Calculated properties

Q: What does ωB97M-V//r2SCAN+rVV10 give for the reaction Al* + F* + SiBr4(g) → AlBr* + SiFBr3(g) at a top Al atom (originally bonded to 3 F and 3 O) on fluorinated α-Al2O3(0001) with 10.2 F/nm² (in a rebuilt form of the surface, 1.37 nm² cell) (remark: not checked against measurements; the starting site has a lower form; the surface has many rebuilt forms, and lower ones may exist)?
A: The energy of reaction for ligand uptake is -0.30 eV.

Task: estimate the DLPNO-CCSD(T)/CBS//B3LYP-D4 plus ωB97M-V/SMD solvation result for the aqueous cleavage of the Si-Si bond of Si(SiH3)(NH2)(OH)-SiH3 (a cluster model of silicon with nitrogen) by water (3 further explicit waters, in pure water, associative path) (remark: this method missed its lab check).
Answer: G_rel of the reactant complex (RC) at 25 °C, with the infinitely separated reactants set to zero 16.6 kJ/mol, ΔG_TS1 vs. isolated reactants (Si–O bond making plus 2 H transfers, T = 25 °C) 83.1 kJ/mol, free energy of the adduct intermediate relative to the isolated reactants at 25 °C 6.3 kJ/mol, ΔG(TS2) vs. separated reactants (Si-Si breaks, H transfer, 25 °C) 58.8 kJ/mol and Gibbs energy ΔG of the post-reactive complex relative to the reactants at infinite separation (25 °C) -101.9 kJ/mol

Q: What does HSE06 on r2SCAN geometries give for an O atom (bonded to 3 In and 1 Ga; 2.85 Å from the defect) at interstitial H (charge +1; as a hydroxyl; nearest metals In at 2.4 Å, In at 2.5 Å, In at 2.6 Å, Ga at 3.1 Å and In at 3.1 Å) in In-Ga-Zn oxide (amorphous, 3:1:1 metal atomic ratio) (remark: such values missed their lab check; a learned potential made the glass; the sign means little, as η is near 1)?
A: The ¹⁷O NMR quadrupolar coupling parameter C_Q is 1.53 MHz.

Q: What does r2SCAN+rVV10 give for the reaction NH2* + BuSH → SBu* + NH3 (BuSH = butanethiol) on AlN(0001), with NH2 on three in four of the top Al atoms and NH3 on the rest (1.00 nm² cell) (remark: the polar slab has an unscreened field)?
A: The bond distance of the new Al-S bond in the final state is 2.39 angstrom.

Task: estimate the RPBE//rev-vdW-DF2 result for the reaction cyclo[CH(O)CHCHCHCHCH]* → C6H6* + O* on Ru(0001) (remark: not checked against measurements).
Answer: reaction energy with each species adsorbed separately -1.23 eV

Task: estimate the r2SCAN result for V_O near the nitrided SiO2/polar-face 4H-SiC interface (3.9 Å into the amorphous SiO2 from interface 1, the Si face, (0001), of 4H-SiC against nitrided SiO2, at a site bonded to 2 Si) (remark: one site in one model; one charge is only metastable; the same calculation in HSE06 missed its lab check).
Answer: trap energy ET − EV for the +1/0 transition, with EV of 4H-SiC -0.42 eV and trap energy ET − EV for the 0/-1 transition, with EV of 4H-SiC 2.97 eV

Task: estimate the scalar-relativistic r2SCAN result for an isolated He⁰–Os⁰ atom pair (lowest electronic state found, head-on collision, by centre-of-mass energy) (remark: not checked against measurements; lacks spin-orbit coupling, which matters here).
Answer: distance of closest approach at 1 eV 1.792 angstrom, distance of closest approach at 3 eV 1.371 angstrom, distance of closest approach at 10 eV 1.110 angstrom, distance of closest approach at 30 eV 0.895 angstrom and distance of closest approach at 100 eV 0.663 angstrom

Task: estimate the r2SCAN ΔSCF on r2SCAN+rVV10 geometries result for an N atom (in a molecule with no bond to the surface; bonded to H, N and C; donating an H bond to O) of intact adsorbed benzotriazole on amorphous SiO2 with 4.1 Si-CH3 per nm² (coverage 0.69 per nm²) (remark: its lab check passed, but had no case like this; one small patch, and a learned potential made the glass).
Answer: nitrogen 1s ionisation energy referred to the adsorbate-free surface's vacuum level after calibration against a single measured line 405.46 eV

Q: What does HSE06+rVV10 on r2SCAN+rVV10 geometries give for Ti adatom on free-standing 1T-phase PtSe2 monolayer with a single Pt monovacancy (remark: not checked against measurements; may not be converged; the atom pulls one of the sheet's from its place; from below, a trap on the path costs more to leave)?
A: The permeation barrier through the sheet from the upper side, relative to the adsorption site where the atom lands is 5.54 eV and the activation energy for passing through the sheet from below, starting from the landing site is 0.28 eV.

Q: What does LAK + Landauer transport give for the C11b WSi2(110) / 4 atomic planes of hcp Ru(0001) / C11b WSi2(110) junction (listed from the bottom up, matched at 1:3:1 surface cells, strained by up to 2.5%, close-packed rows parallel) (remark: the same calculation in r2SCAN missed its lab check on sharp joins of pure metals; an idealized interface; sensitive to the cell, as the crystal has few channels; a lower structure may exist)?
A: The Sharvin-corrected specific resistance is 11.9 fΩ m², the ⟨R⟩, average electron reflection probability is 60.1 % and the area-normalised Landauer conductance, G/A is 0.05040 ×10¹⁵ S/m².

Task: estimate the optB88-vdW//rev-vdW-DF2 result for NbF5(g) + 13/4 Si3H8(g) → NbSi2(s) + 5/4 SiF4(g) + 13/2 SiH4(g) (remark: this method missed its lab check, putting depositions too far uphill).
Answer: reaction energy (electronic) -3.86 eV, ΔG_rxn (200 °C, each gas at 1 bar) -5.18 eV, ΔG_rxn (300 °C, each gas at 1 bar) -5.42 eV and ΔG_rxn (400 °C, each gas at 1 bar) -5.65 eV

Q: What does PBEsol give for the coincidence interface of Si-terminated NiSi2(111) with Ti-terminated TiN(111) (matched at 7:12 surface cells, rotated by 10.9°, TiN strained by -2.8% and -2.8%) (remark: the same calculation in r2SCAN missed its lab check; an idealized interface; its electronic or magnetic state is unsure)?
A: The work of separation for cleavage at the interface, each surface retaining its interfacial atoms is 3.65 J m-2.

Q: What does HSE06 on r2SCAN+rVV10 geometries give for antipolar orthorhombic (Pbca) HfO2 with La on 6.25% of the cation sites and W on 3.12% of the cation sites (stress-free, one quasi-random Hf29La2WO64 cell) (remark: not checked against measurements)?
A: The energy relative to the polar o-phase (Pca2_1) is -11.9 meV per formula unit.

Q: What does DD-RSH-CAM give for a silicon-on-indium substitution (SiIn) in InAl7N8 [Cm, no. 8] (an ordered alloy)?
A: The closest silicon–nitrogen distance, charge state +1 is 1.77 angstrom and the off-centre displacement of the Si atom at charge +1 is 0.03 angstrom.

Q: What does r2SCAN+rVV10//rev-vdW-DF2 give for CCN* dissociation to C2* + N* on the CoAl(110) surface exposing both Al and Co (remark: the same calculation in rev-vdW-DF2 missed its lab check; the slab's lower magnetic state isn't used)?
A: The transition-state energy relative to the adsorbed reactant is 1.46 eV.

Q: What does r2SCAN with semicore states give for an O atom (bonded to 1 In and 3 Zn at 1.92 to 2.09 Å) in In-Ga-Zn oxide (amorphous, 5:1:6 metal atomic ratio) (defect-free, quenched sample 3) (remark: such values missed their lab check; a learned potential made the glass)?
A: The ¹⁷O NMR quadrupolar coupling parameter C_Q is -2.21 MHz.

Task: estimate the r2SCAN+rVV10 result for a Pca2_1 ZrO2 (111) slab in vacuum (5 cation layers) (polar axis c, in-plane lattice relaxed, with areas as cut, bare) (remark: not checked against measurements).
Answer: bond length averaged over cation layer 1 counting inward from the face toward which the polarization points 2.111 angstrom, bond length averaged over cation layer 2 counting inward from the face toward which the polarization points 2.131 angstrom, bond length averaged over cation layer 3 counting inward from the face toward which the polarization points 2.133 angstrom, bond length averaged over cation layer 4 counting inward from the face toward which the polarization points 2.132 angstrom and bond length averaged over cation layer 5 counting inward from the face toward which the polarization points 2.115 angstrom

Task: estimate the ωB97M-V/C-PCM//B3LYP-D4 result for Si(OH)3–OSiH3 + H2O (aqueous Si–O cleavage assisted by H2SO4, SiO2 cluster model) (3 further explicit waters, etchant at 1 mol/L, its parts already together, associative path) (remark: this method missed its lab check; the change with temperature is unreliable).
Answer: log10(k_Eyring/s⁻¹) per bond at 80 °C with 1 mol/L pre-associated etchant 1.0 and log10(k_Eyring/s⁻¹) per bond at 160 °C with 1 mol/L pre-associated etchant 1.4

Q: What does optB88-vdW//rev-vdW-DF2 give for the step with initial state cyclo[CCCCHCHCH]* and final state CCHCHCHCC* on Ir (111) (remark: the same calculation in rev-vdW-DF2 missed its lab check)?
A: The transition-state energy relative to the adsorbed reactant is 1.04 eV.

Task: estimate the ωB97M-V//ωB97X-D3(BJ) result for gaseous Mo(OAc)2 (name: bis(acetato)molybdenum).
Answer: ground-state spin multiplicity (2S + 1) 5

Q: What does PBE0-D3(BJ)/SMD//B3LYP-D4 give for the aqueous cleavage of the Si-O bond of Si(OH)3-OAl(OH)3⁻ (a cluster model of a silicate of Al) by OH⁻ (3 further explicit waters, etchant at 1 mol/L, associative path) (remark: this method missed its lab check; the change with temperature is unreliable; continuum solvation is poor at so high a charge; the metal has fewer neighbors than in many solids, so may react far more easily than its film; the metal may hold too few waters; forms with a further bridge, which can be much lower, were left out)?
A: The per-bond log10 TST rate (rate in s⁻¹) for 1 M etchant at T = 80 °C is -0.5.

Q: What does rev-vdW-DF2//r2SCAN+rVV10 give for Si(nPr)Cl3 adsorbed on β-Si3N4(0001) with 6.0 F and 6.0 NH per nm² (coverage 0.67 per nm², intact) (remark: not checked against measurements)?
A: The energy of adsorption, negative when adsorption is favorable is -0.45 eV.

Task: estimate the ωB97M-V//PBE0-D3(BJ) result for gaseous NiF (remark: the program warned about an electronic state).
Answer: ground-state multiplicity 2

Q: What does HSE06 give for wurtzite GaN with Zn on 16.7% of the cation sites and Ta on 8.33% of the cation sites (stress-free, one quasi-random Ga36Zn8Ta4N48 cell) (remark: not checked against measurements)?
A: The a-axis lattice parameter is 3.225 angstrom and the c is 5.211 angstrom.

Q: What does r2SCAN + T-matrix give for Sb on P's site in zinc-blende AlP [F-43m] (neutral) (remark: not checked against measurements)?
A: The ν_res for phonon scattering is 2.6 THz.

Task: estimate the harmonic transition-state theory on optB88-vdW//rev-vdW-DF2 result for the reaction Ni(CO)4* → Ni(CO)3* + CO* on Al/Ni-terminated NiAl(110) precovered with 5.3 CH3 per nm² (0.94 nm² cell) (remark: the same calculation in rev-vdW-DF2 missed its lab check on clean surfaces' barriers; counts from the reactant's rearranged layer; the top may be too high, as its layer is in a higher form than the reactant's; any barrier to entering the layer is left out; may be too fast, as any rise to the separated fragments isn't counted).
Answer: log10 of the probability of reaction per impinging gas molecule at 300 °C, provided the layer does not block it -2.5

Q: What does ωB97X-D3(BJ) give for gaseous Ir(hfac)(cod)⁻ (doublet, anion of: (1,5-cyclooctadiene)(hexafluoroacetylacetonato)iridium)?
A: The r(Ir-O) (center to ligand) is 2.037 angstrom, the minimum center–ligand bond length r(Ir–C) is 2.070 angstrom, the longest Ir(center)–C(ligand) distance is 2.086 angstrom, the θ_O-Ir-O is 93 ° and the O-Ir-cod angle is 134 degrees.

Q: What does PBEsol ΔSCF on r2SCAN+rVV10 geometries give for an O atom (bonded to H and C; donating an H bond to O) of intact adsorbed HCOOH on amorphous HfO2 with 6.7 OH per nm² (coverage 0.84 per nm²) (remark: not checked against measurements; one small patch, and a learned potential made the glass; at best metastable, as a reacted form is lower)?
A: The BE(O 1s) − BE(O 1s of O bonded to H and C in gaseous HCOOH) is -2.53 eV.

Q: What does LDA give for TiO2:Ga (anatase, 3 Ga_Ti and 1 Ga_int in 16 formula units) (lowest arrangement found, stress-free, space group P1, the ideal anatase cell's axes a ≤ b, single domain at 0 K and fixed strain) (remark: the same calculation in r2SCAN+rVV10 missed its lab check)?
A: The dielectric constant along b between fields of ±1 MV/cm is 59.2, the ΔPb at 1 MV/cm (stiffer polarity) is 5.15 μC cm⁻², the energy-storage density W at E = 1 MV/cm (E ∥ b, stiffer polarity) is 2.59 J/cm³, the field-induced polarization at 1 MV/cm along b in the softer sense is 5.16 μC cm⁻² and the stored energy density U under an electric field of 1 MV/cm in the more polarizable sense along b is 2.63 J/cm³.

Q: What does transition-state theory on rev-vdW-DF2//r2SCAN+rVV10 give for the reaction O-H* + Ru(EtCp)2 → O-Ru(EtCp)* + EtCpH (Ru(EtCp)2 = bis(ethylcyclopentadienyl)ruthenium) at a full inhibitor layer of (dimethylamino)trimethylsilane (bound by SiMe3(NMe2) + H* → SiC3H9* + C2H7N; 3.4 per nm²), less one molecule per cell, on Si(100)-(2×1) surface with one OH and one H per dimer and all OH groups aligned on one side of the row (1.18 nm² cell, gas at 10 Pa) (remark: not checked against measurements; a higher saddle may lie on the way; a spectator ligand has slipped on or left its metal; an unconfirmed saddle; the separated products may be too high; with estimated vibrations)?
A: The base-10 logarithm of the per-site net rate in s⁻¹ at 150 °C, assuming no competing reactions is -38.2, the base-10 logarithm of the per-site net rate in s⁻¹ at 250 °C, assuming no competing reactions is -31.5 and the base-10 logarithm of the per-site net rate in s⁻¹ at 350 °C, assuming no competing reactions is -27.0.

Task: estimate the r2SCAN-D4/SMD//B3LYP-D4 with no outer waters result for the aqueous equilibrium [Cu(H2O)4]⁺ + H2NSO3⁻ ⇌ [Cu(H2NSO3)(H2O)3] + H2O (ligand, in any protonation state: sulfamate) (remark: the same calculation in ωB97M-V/SMD missed its lab check; the method's mean absolute error on like measurements is 8.8 log units).
Answer: log stability constant (log₁₀ K) at 25 °C 5.5

Task: estimate the optB88-vdW//r2SCAN+rVV10 result for the reaction benzotriazole → C6H4N3* + H* (by N-H scission) on pristine Cu(111) (0.88 nm² cell) (remark: not checked against measurements).
Answer: ΔE, separated reactants → adsorbed products -0.95 eV